Calculated properties

4H-SiC (P63mc), Si on C's site next to interstitial C, 4H polytype, charge +1, spin 1/2, on the quasi-cubic site of C, about Cs symmetry, nucleus: Si with 4 C at 1.80 to 1.89 Å, 1.8 Å from the atom with the most spin by PBEsol on HSE06 geometries (remark: this charge is never the stable one) -> spin density integrated over the atom's Voronoi cell 0.005 electrons
SnF4(001), reaction SnI3* + F* → Sn vacancy + SnFI3(g) at a top Sn atom (originally bonded to 6 F), 1.65 nm² cell by HSE06-D3(BJ)//r2SCAN+rVV10 (remark: not checked against measurements; a state may be metastable) -> E_des of the etch product 2.17 eV
Al4Sb3As (P-43m), Ca replacing Al (CaAl), alloy with ordered site occupancies by HSE06 hybrid DFT -> Ca–As nearest-neighbour bond length for charge 0 2.76 Å, displacement of Ca from the lattice site in charge state 0 0.55 Å
heavily C-doped Si3Ge (P-4m2) with 0.521% substitution on the Si sublattice (1.9×10²⁰ cm⁻³), ordered alloy, periodic neutral doping, site next to 4 Si atoms, host r2SCAN lattice (no dopant-induced strain), site symmetry -42m, without spin-orbit coupling by LAK on r2SCAN geometries (remark: not checked against measurements; another form is close in energy, and other methods may prefer it) -> VBM energy of the doped crystal relative to the pristine VBM, after alignment at the host cores 0.000 eV, band-unfolding weight of the VBM state 99 %, fraction of the valence band edge state on carbon 0.3 %, shift of the conduction band minimum on doping, referenced to the host atomic cores -0.007 eV, CBM spectral weight 99 %, C character of the CBM 0.0 %
amorphous gallium zinc oxide with an atomic Ga:Zn ratio of 1:1, Ga atom (bonded to 5 O; 2.60 Å from the defect) at interstitial H (charge +1; as a hydroxyl; nearest metals Zn at 2.4 Å, Ga at 2.4 Å, Zn at 2.4 Å, Ga at 2.6 Å and Zn at 3.0 Å) by r2SCAN meta-GGA (remark: such values missed their lab check; a learned potential made the glass; the sign means little, as η is near 1) -> NQCC C_Q for Ga-71 -12.7 MHz, quadrupolar asymmetry parameter ηQ 0.90
amorphous InGaZnO4, O vacancy holding one H (charge 0; as H on metal; the missing O was bonded to 3 In and 1 Ga; nearest metals Ga at 1.7 Å, In at 2.0 Å, In at 2.3 Å, In at 2.5 Å and Ga at 3.4 Å) by HSE06 hybrid DFT (remark: not checked against measurements; a learned potential made the glass) -> relative energy referenced to the average of the two adjacent charge states (if positive, not stable at any Fermi level) 1.47 eV
cubic boron nitride, vanadium replacing B, overall spin moment 1 μB when the defect charge is +1, 2 μB when it is 0 by HISS + one-dimensional multiphonon theory with HSE06 coupling (remark: other routes probably dominate; depends on where the coupling is taken; such values missed their lab check badly, and real capture can be far faster) -> direct nonradiative multiphonon hole capture cross section at T = 300 K, initial charge state 0 7.4e-24 cm²
Mg5 cluster adsorbed on clean ZrN(100), no chemical reaction with the support by r2SCAN+rVV10 (remark: this method missed its lab check; a larger cell may hold a lower, longer shape; the program warned about an electronic state) -> total energy difference, heaped or upright configuration minus flat-lying configuration 0.92 eV
F-terminated Si(100)-(2×1) (one F per dimer atom), F atom (in C5H2F6O2; bonded to C; F-C 1.34 Å; one of 3 alike) of reacted hexafluoroacetylacetone (enol) (inserted into a surface Si-Si bond), θ = 0.85 nm⁻² by r2SCAN on r2SCAN+rVV10 geometries (remark: other products may be lower) -> ground-state q_Bader(F) -0.65 e, F Bader charge (core-hole state, incl. hole charge) 0.08 e, adsorbate Bader electron gain in the core-hole state (overstates charge transfer) 0.11, full span of initial-state F 1s XPS shifts within the set of like atoms (highest − lowest) 0.16 eV
amorphous phase of In-Ga-Zn-O with 1:1:4 cation stoichiometry, O atom (neighbours Ga at 1.85 Å (which has 4 O), Zn at 1.91 Å (4 O), In at 2.11 Å (5 O)), defect-free, melt-quenched sample 5, broadened by 1 eV, energy scale aligned to the experimental peak of ZnO by r2SCAN with a full core hole (remark: not checked against measurements; a learned potential made the glass) -> O K-edge absorption cross section at the 1st of 4 peaks 0.90 Mb, X-ray absorption cross-section σ at the 2nd of 4 O K-edge peaks 0.79 Mb, photoabsorption cross-section σ at the 3rd of 4 O K-edge peaks 0.63 Mb, σ_peak (O K-edge, peak 4 of 4) 0.41 Mb
baddeleyite (zirconium oxide), defect pair of Sc replacing Zr and Cl replacing O (ScZr–ClO), charge -1, spin 1/2, on the O site with 3 Zr at a mean 2.09 Å, about C1 symmetry, nucleus: Sc with 6 O at 2.03 to 2.61 Å and 1 Cl at 2.40 Å, part of the defect, 4.63 Å from the atom with the most spin by DD-PBE0 on HSE06 geometries (remark: not checked against measurements) -> nuclear quadrupole coupling constant of ⁴⁵Sc -16.7 MHz
Si dangling bond (backed by two Si and one O) with added NH2 near the interface of SiO2 on Si0.75Ge0.25(001) strained to Si, 0.8 Å deep in Si0.75Ge0.25, measured from interface 2 by HISS (remark: one site in one model; the site was built around H, so may be tight; a lower structure may be missing; its depth differs with its charge; not checked against measurements) -> ΔE_pass vs. N2 and H2 molecules, Fermi level at the Si0.75Ge0.25 midgap (exothermic < 0) -1.74 eV, passivation ΔE (exothermic negative) for reaction with NH3 giving off 1/2 H2, Fermi level at gap center of Si0.75Ge0.25 -0.52 eV
clean Rh(111), surface Rh atom (bonded to H and 9 Rh; level with the adsorbate-free surface's top heavy atom; one of 2 alike) beside the adsorbed product of the step NH2* → NH* + H* (earlier: NH2 is adsorbed alone), θ = 1.01 nm⁻² by PBEsol ΔSCF on r2SCAN+rVV10 geometries (remark: the product may have lower forms) -> Rh 3d5/2 binding energy (referenced to the Fermi level, calibrated to one measured line) 306.82 eV, Rh 3d5/2 BE shift from the substrate signal -0.40 eV
the gas-phase dissociation PCl2(NiPr2)⁻ → PCl2 + NiPr2⁻ by ωB97M-V//ωB97X-D3(BJ) (remark: not checked against measurements) -> ΔE_diss(0 K) 3.17 eV
SiBr3Cl* dissociation to SiBr2Cl* + Br* over the hexagonal MoSi2(10-11) surface with Si termination by harmonic transition-state theory on optB88-vdW//rev-vdW-DF2 (remark: the same calculation in rev-vdW-DF2 missed its lab check on barriers; the surface itself rearranges) -> log10(kf/s⁻¹) at 200 °C 6.8, log10(kf/s⁻¹) at 300 °C 7.9, log10(kf/s⁻¹) at 400 °C 8.6, log10(k_rev/s⁻¹) at 300 °C, per site at unit coverages -0.6, log10 of the reaction probability per gas-surface collision at 300 °C -3.9
polar orthorhombic (Pca21) Hf0.75Zr0.25O2 with Gd on 6.25% of the cation sites and compensating vacancies on 1.56% of the O sites, 0 GPa, Hf23Zr7Gd2O63 quasirandom supercell, single configuration by r2SCAN+rVV10 (remark: not checked against measurements) -> Hill bulk modulus, BH 214 GPa, Hill average of the shear modulus, μH 107 GPa
oxidation of the Ge–H bond in the SiGe cluster model Ge(SiH3)3–H by H2SO5 in aqueous solution, +3 explicit H2O, [preassociated etchant] = 1 M, one-step oxidation by PBE0-D3(BJ)/SMD//B3LYP-D4 (remark: this method missed its lab check; the change with temperature is unreliable; B3LYP-D4 and ωB97M-V disagree, so the saddle may be misplaced; ωB97M-V's barriers for Ge and SiGe are far above those from measured etch rates) -> log10 of the Eyring rate constant per bond (s⁻¹) at 80 °C and 1 M preassociated etchant -2.2, log10 of the Eyring rate constant per bond (s⁻¹) at 130 °C and 1 M preassociated etchant -1.3
precursor complex in the gas-phase ligand metathesis of RhHF5 with AlH3 giving RhH2F4 and AlH2F, spin-3/2 state by r2SCAN-D4//ωB97X-D3(BJ) (remark: not checked against measurements; a species has a lower, rearranged form) -> relative enthalpy at 298 K (vs. separated reactants) -347.5 kJ/mol
gas-phase ligand-exchange reaction Mo(CH2CHCH2)4 + AlCl3 → Mo(CH2CHCH2)3Cl + Al(CH2CHCH2)Cl2 by PW6B95-D3(BJ) on a saddle from the learned potential OrbMol-v2 (remark: not checked against measurements; DFT didn't confirm this saddle) -> electronic energy of the transition state for step 1 of 2 on the singlet pathway relative to the separated reactants -15.7 kJ/mol
*HCOOH → *CHOH + *O on CH3*-precovered Ru(0001), 5.9 CH3* nm⁻², supercell area of 1.02 nm² by harmonic transition-state theory on RPBE//rev-vdW-DF2 (remark: an adsorbed state may be short-lived) -> log10(k_rev/s⁻¹) at 300 °C, per site at unit coverages 5.1
clean Al(111), ordered monolayer of the alkyne C20H38 (R-C≡CH → RCC* + ½ H2, R = octadecyl), 3.63 molecules/nm², 1 per cell by rev-vdW-DF2 -> number of gauche defects in the chains 0 per cell, average number of bonds to the surface 2 per molecule, mean d(C_mol–Al_surf) 2.17 Å
amorphous gallium zinc oxide with an atomic Ga:Zn ratio of 2:1, O atom (bonded to 3 Ga at 1.87 to 2.15 Å), pristine, quenched model 5 by HSE06 on r2SCAN geometries (remark: such values missed their lab check; a learned potential made the glass) -> ¹⁷O quadrupole coupling constant (C_Q) 4.41 MHz
third transition state in the aqueous cleavage of the Si-O bond of SiF3-OH by H2PO4⁻, 3 further explicit waters, etchant at 1 mol/L, associative path; at this point: Si-O breaks by B3LYP-D4/C-PCM -> Si-O bond distance (bond to the leaving group) 2.759 Å, imaginary frequency magnitude 70 1/cm
otherwise clean germanium(111)-2×2 with adatoms, reaction Br* + H* → HBr(g) (recombinative desorption) at an adatom and the nearest rest atom (Ge-Br and Sn-H), 1.66 nm² supercell by transition-state theory on HSE06-D3(BJ)//r2SCAN+rVV10 (remark: r2SCAN+rVV10 missed its lab check on barriers; the products lie above the transition state) -> log10 of the rate constant in s⁻¹ at 300 °C 3.7, log10 of the rate constant in s⁻¹ at 400 °C 5.1, log10 of the rate constant in s⁻¹ at 500 °C 6.1